DFT results

Calculations on CaZn2N2 [P-3m1] with DFT-r2SCAN yield a hole effective mass in the heaviest direction of 1.55 m0, a splitting between the top two valence bands at the VBM of 0.00 eV, a smallest vertical gap to the next band up among states near the conduction band edge of 2.47 eV, a minimum splitting between the top two valence bands near the VBM of 0.00 eV and an averaged effective mass of the heavier carrier type (electron or hole) of 0.73 m0.

Calculations on SnMgLa2O6 [R-3, no. 148] with DFT-r2SCAN yield a hole effective mass in the heaviest direction of 2.66 m0, a splitting between the top two valence bands at the VBM of 0.28 eV, a smallest vertical gap to the next band up among states near the conduction band edge of 0.00 eV, a minimum splitting between the top two valence bands near the VBM of 0.08 eV, an energy separation between the CBM and the opposite-spin conduction band edge of 0.00 eV and an energy separation between the VBM and the opposite-spin valence band edge of 0.00 eV.

With DFT-r2SCAN, we obtain for BaInSbO [Pmn21] (remark: or more) a hole effective mass in the heaviest direction of 50 m0.

Calculations on BiOAt [Pnma] with r²SCAN+rVV10 yield a hole effective mass in the heaviest direction of 3.94 m0, a splitting between the top two valence bands at the VBM of 0.34 eV, a smallest vertical gap to the next band up among states near the conduction band edge of 0.00 eV and a minimum splitting between the top two valence bands near the VBM of 0.00 eV.

With r²SCAN+rVV10, we obtain for YCsTe2 [P6_3/mmc, no. 194] (remark: or more) a hole effective mass in the heaviest direction of 50 m0.

With r²SCAN+rVV10, we obtain for CuPt-ordered InAlP2 [R3m] a hole effective mass in the heaviest direction of 1.64 m0, a splitting between the top two valence bands at the VBM of 0.00 eV, a smallest vertical gap to the next band up among states near the conduction band edge of 0.53 eV and a minimum splitting between the top two valence bands near the VBM of 0.00 eV.

Calculations on K3CuO [Pm-3m] with DFT-r2SCAN yield a hole effective mass in the heaviest direction of 2.593 m0, a splitting between the top two valence bands at the VBM of 0.00 eV and an averaged effective mass of the heavier carrier type (electron or hole) of 2.59 m0.

Calculations on GaPbBr3 [R3c, no. 161] with DFT-r2SCAN yield a hole effective mass in the heaviest direction of 2.102 m0, a splitting between the top two valence bands at the VBM of 0.71 eV, an averaged effective mass of the heavier carrier type (electron or hole) of 1.07 m0 and an average effective mass m* of the heavier charge carrier relative to that of the lighter one of 1.06.

With DFT-r2SCAN, we obtain for PbBaSi2O6 [Cmcm, no. 63] a hole effective mass in the heaviest direction of 35.71 m0, a splitting between the top two valence bands at the VBM of 0.17 eV, a smallest vertical gap to the next band up among states near the conduction band edge of 0.29 eV, a minimum splitting between the top two valence bands near the VBM of 0.00 eV, an energy separation between the CBM and the opposite-spin conduction band edge of 0.00 eV and an energy separation between the VBM and the opposite-spin valence band edge of 0.00 eV.

With r²SCAN+rVV10, we obtain for Ca3BiBr3 [Pm-3m] a hole effective mass in the heaviest direction of 0.47 m0, a splitting between the top two valence bands at the VBM of 0.00 eV, a smallest vertical gap to the next band up among states near the conduction band edge of 0.00 eV, a minimum splitting between the top two valence bands near the VBM of 0.00 eV, a largest effective mass of either carrier type along any direction of 0.53 m0 and a maximum DOS mass md* of the two carrier types of 1.28 m0.

With DFT-r2SCAN, we obtain for La2MnPdO6 [R-3] a hole effective mass in the heaviest direction of 1.00 m0, a splitting between the top two valence bands at the VBM of 0.13 eV, a smallest vertical gap to the next band up among states near the conduction band edge of 0.00 eV and a minimum splitting between the top two valence bands near the VBM of 0.06 eV.

With r²SCAN+rVV10, we obtain for InSb2Se4Br [C2/m, no. 12] a hole effective mass in the heaviest direction of 1.99 m0, a splitting between the top two valence bands at the VBM of 0.39 eV, a smallest vertical gap to the next band up among states near the conduction band edge of 0.13 eV, a minimum splitting between the top two valence bands near the VBM of 0.08 eV, an averaged effective mass of the heavier carrier type (electron or hole) of 0.80 m0 and a contrast in directionality between electrons and holes of 2.8.